DFT results

trigonal Ti2PbSr3O9 (P-3m1, #164); r2SCAN; ΔEf -2.9 eV per atom
Pt5Al (P4/mmm); BEEF-vdW (remark: doubtful: it includes the strain energy of another functional's geometry); ΔEf -0.4 eV per atom
tetragonal AuCs5O2Te (P4/mmm, #123); r2SCAN; ΔEf -1.2 eV per atom
rhombohedral Sc7YN8 (R-3m, #166); GAM (remark: doubtful: it includes the strain energy of another functional's geometry); ΔEf -1.2 eV per atom
tetragonal AlNi4 (I4/m, #87); HSE06 (remark: doubtful: it includes the strain energy of another functional's geometry); ΔEf -0.2 eV per atom
orthorhombic Ti5YHfSc (Amm2, #38); PBEsol; ΔEf 0.1 eV per atom
Hf2ZrSnS8 (P1); r2SCAN+D3(BJ); ΔEf -1.5 eV per atom
tetragonal NbTlLi2O4 (I-42m, #121); SevenNet-l3i5 (machine-learned potential); ΔEf -2.0 eV per atom
tetragonal InLa2O2 (I4/mmm, #139); MACE-MPA-0 (machine-learned potential); ΔEf -2.6 eV per atom
tetragonal Ag4ScCa2Ge3 (P-4m2, #115); SCAN (remark: doubtful: it includes the strain energy of another functional's geometry); ΔEf -0.4 eV per atom
FeCoNi6 (Pmm2); MACE-MPA-0 (machine-learned potential); ΔEf 0.0 eV per atom
orthorhombic Ni5CoFe4Mn2 (Pmm2, #25); PET-OMat-S (machine-learned potential); ΔEf 0.0 eV per atom